Computed values

Calculations on the (103) surface of Zn2OSe (I-42d) with r²SCAN yield a surface energy γ of 0.65 J m-2.
Calculations on a (0 2 1)-oriented surface of Sn5Rh3Ho2 (Cmc2_1, No. 36) with r²SCAN yield a surface energy γ of 1.13 J m-2.
Calculations on the (10-12) surface of SrAl(BO3)F2 (P-62c) with r²SCAN yield a surface energy γ of 0.78 J m-2.
With r²SCAN, we obtain for a (2 0 -1)-oriented surface of Hf8C3N2 (C2/m, No. 12) a surface energy γ of 1.93 J m-2.
With r²SCAN, we obtain for a (1 1 4)-oriented surface of Bi2ZnSr (I4/mmm, No. 139) a surface energy γ of 0.53 J m-2.
With r²SCAN, we obtain for a (2 1 1)-oriented surface of A15 Cr3Si a surface energy γ of 2.31 J m-2.
With r²SCAN+rVV10, we obtain for the (110) surface of BaZn2O3 (Immm) a surface energy γ of 1.13 J m-2.
With r²SCAN, we obtain for a (2 2 1)-oriented surface of SnTi2Hf (Cmcm, No. 63) a surface energy γ of 1.67 J m-2.